[MACE-MPA-0 (machine-learned potential)] rhombohedral Li2TaNbO6 [R3], +3.6% [0001] uniaxial strain, lateral dimensions fixed: energy relative to the unstrained structure = 9.423 meV per atom, σ (uniaxial, tension positive) = 7.645 GPa